First-principles data

According to r²SCAN+rVV10 shifted to the HSE06 gap, KNpPuCl6 (P-31c, no. 163) has a n_o(589 nm) of 1.72 and a refractive index along the c axis at 589 nm of 1.79.

According to r²SCAN shifted to the HSE06 gap, La3AcZr4O14 (R-3m, no. 166) has a n_o(589 nm) of 2.07 and a refractive index along the c axis at 589 nm of 2.06.

According to r²SCAN shifted to the HSE06 gap, stannite-type CFTSe has a n_o(589 nm) of 3.00 and a refractive index along the c axis at 589 nm of 3.78.

At the r²SCAN+rVV10 shifted to the HSE06 gap level, HgAl2Br8 (C2/m, no. 12) shows a n_b(589 nm) of 1.91, a real part of the refractive index at 589 nm with the electric field 39° off the a axis of 1.97 and a principal index of refraction at λ = 589 nm with vibration direction 36° from c of 1.99.

According to r²SCAN shifted to the HSE06 gap, Ba3Ho2WO9 (P-3m1, no. 164) has a n_o(589 nm) of 2.09 and a refractive index along the c axis at 589 nm of 2.10.

According to r²SCAN+U+rVV10 shifted to the HSE06 gap, Tl2NiCl2F2 (C2/m) has a refractive index at 589 nm approximately along c* of 2.01, a real part of the refractive index at 589 nm with the electric field 6° off the a axis of 2.02 and a n_b(589 nm) of 2.08.

At the r²SCAN+rVV10 shifted to the HSE06 gap level, Na2AgCeCl8 (P-1) shows a principal index of refraction at λ = 589 nm with vibration direction 32° from c of 1.66, a refractive index at 589 nm in a direction 28° from the b axis of 2.06 and a real part of the refractive index at 589 nm with the electric field 36° off the a axis of 2.15.

At the r²SCAN shifted to the HSE06 gap + spin-orbit coupling level, Rb3KZn2Pb2 (Pm, no. 6) shows a n_b(589 nm) of 3.66, a real part of the refractive index at 589 nm with the electric field 21° off the a axis of 2.51 and a principal index of refraction at λ = 589 nm with vibration direction 39° from c of 4.23.

At the r²SCAN+rVV10 shifted to the HSE06 gap level, Na2Ba2BiSb (P-6m2, no. 187) shows a n_o(589 nm) of 3.77 and a refractive index along the c axis at 589 nm of 3.52.

At the r²SCAN+rVV10 shifted to the HSE06 gap level, Ca3Sb2 (calcium antimonide) (Pnma, no. 62) shows an a-axis refractive index at 589 nm of 4.03, a n_b(589 nm) of 3.64 and a refractive index along the c axis at 589 nm of 4.15.

According to r²SCAN shifted to the HSE06 gap, β-iron disilicide has an a-axis refractive index at 589 nm of 6.15, a n_b(589 nm) of 5.93 and a refractive index along the c axis at 589 nm of 5.84. As measured, it has a refractive index of 3.991 and a refractive index of 5.6 (β).

According to r²SCAN shifted to the HSE06 gap, Gd3GaS6 (Cmc21) has an a-axis refractive index at 589 nm of 2.59, a n_b(589 nm) of 2.54 and a refractive index along the c axis at 589 nm of 2.60.

At the r²SCAN+rVV10 shifted to the HSE06 gap level, Cs2Zn3SiAs4 (C222, no. 21) shows an a-axis refractive index at 589 nm of 3.42, a n_b(589 nm) of 2.92 and a refractive index along the c axis at 589 nm of 3.43.

At the r²SCAN shifted to the HSE06 gap level, KAg2HfF8 (P-1, no. 2) shows a principal index of refraction at λ = 589 nm with vibration direction 15° from c of 0.85, a real part of the refractive index at 589 nm with the electric field 20° off the a axis of 1.51 and a refractive index at 589 nm in a direction 28° from the b axis of 1.63.

According to r²SCAN+U shifted to the HSE06 gap, K3Fe2O4 (Fdd2, no. 43) has an a-axis refractive index at 589 nm of 1.93, a n_b(589 nm) of 1.92 and a refractive index along the c axis at 589 nm of 1.91.

At the r²SCAN+rVV10 shifted to the HSE06 gap level, C4H14CuK2N6O8 (P21/c, no. 14) shows a real part of the refractive index at 589 nm with the electric field 28° off the a axis of 1.47, a principal index of refraction at λ = 589 nm with vibration direction 16° from c of 1.66 and a n_b(589 nm) of 1.68.

At the r²SCAN+rVV10 shifted to the HSE06 gap level, Eu(NO3)(OH)2 (P21) shows a n(589 nm) nearly ⊥ bc of 1.72, a n_b(589 nm) of 1.82 and a principal index of refraction at λ = 589 nm with vibration direction 5° from c of 1.84.

At the r²SCAN shifted to the HSE06 gap level, ErBi2O4Cl (P4/mmm, no. 123) shows a n_o(589 nm) of 2.32 and a refractive index along the c axis at 589 nm of 2.25.

According to r²SCAN+rVV10 shifted to the HSE06 gap, C10H19N2O4P (P21, no. 4) has an index of refraction at 589 nm for light polarized perpendicular to the ab-plane of 1.54, a n_b(589 nm) of 1.60 and an a-axis refractive index at 589 nm of 1.62.

According to r²SCAN+rVV10 shifted to the HSE06 gap, KAuI3 (P21/c) has a refractive index at 589 nm approximately along c* of 1.12, a n_b(589 nm) of 2.38 and a real part of the refractive index at 589 nm with the electric field 6° off the a axis of 2.51.

According to r²SCAN shifted to the HSE06 gap, LaC2BrO6 (C2/c, no. 15) has a n_b(589 nm) of 1.68, a real part of the refractive index at 589 nm with the electric field 17° off the a axis of 1.70 and a principal index of refraction at λ = 589 nm with vibration direction 52° from c of 2.12.

According to r²SCAN shifted to the HSE06 gap, EuBS3O12 (C2/c, no. 15) has a real part of the refractive index at 589 nm with the electric field 5° off the a axis of 1.68, a n_b(589 nm) of 1.73 and a refractive index at 589 nm approximately along c* of 1.80.

At the r²SCAN shifted to the HSE06 gap level, SrGa3Al9O19 (P63/mmc) shows a n_o(589 nm) of 1.77 and a refractive index along the c axis at 589 nm of 1.76.

At the r²SCAN+rVV10 shifted to the HSE06 gap level, RbLiMgPo2 (I-4m2, no. 119) shows a n_o(589 nm) of 2.65 and a refractive index along the c axis at 589 nm of 2.79.

According to r²SCAN+rVV10 shifted to the HSE06 gap, KHg2AlS4 (I222, no. 23) has an a-axis refractive index at 589 nm of 2.61, a n_b(589 nm) of 2.45 and a refractive index along the c axis at 589 nm of 2.18.

At the r²SCAN shifted to the HSE06 gap level, SrNdCuS3 (Pnma, no. 62) shows an a-axis refractive index at 589 nm of 2.63, a n_b(589 nm) of 2.62 and a refractive index along the c axis at 589 nm of 2.54.

According to r²SCAN shifted to the HSE06 gap, YF3 (yttrium fluoride) (P-3c1, no. 165) has a n_o(589 nm) of 1.60 and a refractive index along the c axis at 589 nm of 1.59. Experimentally, YF3 (Pnma) has a refractive index of 1.46 (at 2500 nm).

At the r²SCAN shifted to the HSE06 gap + spin-orbit coupling level, CdBeTe2 (P-4m2, no. 115) shows a n_o(589 nm) of 2.92 and a refractive index along the c axis at 589 nm of 2.98.

At the r²SCAN+rVV10 shifted to the HSE06 gap level, C18H20O2 (P-1, no. 2) shows an index of refraction at 589 nm for light polarized perpendicular to the ab-plane of 1.73, a real part of the refractive index at 589 nm with the electric field 42° off the a axis of 1.76 and a refractive index at 589 nm in a direction 29° from the b axis of 1.88.

According to r²SCAN+U shifted to the HSE06 gap, Li2PbUBr8 (P-1) has a refractive index at 589 nm in a direction 36° from the b axis of 1.86, a principal index of refraction at λ = 589 nm with vibration direction 19° from c of 1.95 and a real part of the refractive index at 589 nm with the electric field 42° off the a axis of 1.96.

At the r²SCAN+U shifted to the HSE06 gap level, CeB2O4Cl (P-1) shows a principal index of refraction at λ = 589 nm with vibration direction 11° from c of 1.71, a refractive index at 589 nm in a direction 45° from the b axis of 1.74 and a real part of the refractive index at 589 nm with the electric field 27° off the a axis of 1.75.

At the r²SCAN shifted to the HSE06 gap level, CsRb2Ga9 (I-4m2) shows a n_o(589 nm) of 4.23 and a refractive index along the c axis at 589 nm of 5.69.